Crystal; Symmetry; Case; Theory; Result
Ga3B3N5Sb; P3m1; -; optB88-vdW; density of states within about 0.4 eV of the Fermi level 0.073 states/eV per atom
GaAlP2; R3m; ε_biax = +3.6% in the (0001) plane; DFT (LDA); volume 21.0 Å³ per atom